First-principles data

Calculations on an In atom (with a share of the trapped electrons; neighbours O at 2.12, 2.13, 2.21 and 2.27 Å; nearest metal In at 2.83 Å; 1.78 Å from the defect) at an O vacancy holding one H (charge -1; as H on metal; the missing O was bonded to 3 In and 1 Ga; nearest metals In at 1.6 Å, In at 1.8 Å, In at 2.2 Å, Zn at 3.5 Å and Ga at 3.6 Å) in InGaZnO₄ in the amorphous phase with r2SCAN ΔSCF (remark: not checked against measurements; a learned potential made the glass; metals trap two of the electrons, and in HSE06 such forms are almost never as stable as charge +1; without the cell's charged background, about 0.2 eV higher per unit of positive charge) yield a ΔEB(In 3d) with respect to the pristine-film In average of -0.09 eV.